## monoclinic LuMoN3 (C2/c)
r²SCAN results
volumetric mass density: 7.04 g/cc
formation energy with respect to competing phases: -2 meV per atom
E_coh per atom: 5.93 eV per atom

## BeSiP2 (Pna21)
r2SCAN+rVV10 results
volumetric mass density: 2.47 g/cc
formation energy with respect to competing phases: 13 meV per atom
E_coh per atom: 4.40 eV per atom

## Rb3Ti8N12 (P2/m)
r²SCAN results
volumetric mass density: 4.56 g/cc
E_coh per atom: 5.61 eV per atom
N(EF): 0.262 per eV per atom

## orthorhombic TaW3 (Cmcm)
r²SCAN results
volumetric mass density: 18.65 g/cc
formation energy with respect to competing phases: 18 meV per atom
E_coh per atom: 8.04 eV per atom
N(EF): 0.32 per eV per atom

## orthorhombic LiMgB13C (Ima2)
r²SCAN results
volumetric mass density: 2.61 g/cc
E_coh per atom: 5.93 eV per atom

## hexagonal Mg3Zr2Bi3 (P6_3/mcm)
r2SCAN+rVV10 results
volumetric mass density: 7.26 g/cc
formation energy with respect to competing phases: 207 meV per atom
E_coh per atom: 3.34 eV per atom
N(EF): 0.72 per eV per atom

## Y7InN7 (P4/nmm)
r²SCAN results
volumetric mass density: 5.87 g/cc
formation energy with respect to competing phases: 40 meV per atom
E_coh per atom: 6.11 eV per atom
N(EF): 0.07 per eV per atom

## monoclinic Mg2Zn22S23 (Pm)
r²SCAN results
volumetric mass density: 3.96 g/cc
formation energy with respect to competing phases: 43 meV per atom
E_coh per atom: 3.18 eV per atom

## tetragonal La2SbN (P4/nmm)
r2SCAN+rVV10 results
volumetric mass density: 6.40 g/cc
formation energy with respect to competing phases: -39 meV per atom
E_coh per atom: 5.62 eV per atom

## triclinic OsAs2Se (P1)
r²SCAN results
volumetric mass density: 8.84 g/cc
formation energy with respect to competing phases: -15 meV per atom
E_coh per atom: 4.37 eV per atom

## monoclinic Li7Be4Mo9Si14N36 (Cm)
r2SCAN+rVV10 results
volumetric mass density: 4.60 g/cc
formation energy with respect to competing phases: 1 meV per atom
E_coh per atom: 5.77 eV per atom
N(EF): 0.05 per eV per atom

## monoclinic CdAl3SnAs5 (P2_1)
r2SCAN+rVV10 results
volumetric mass density: 4.63 g/cc
formation energy with respect to competing phases: 15 meV per atom
E_coh per atom: 3.56 eV per atom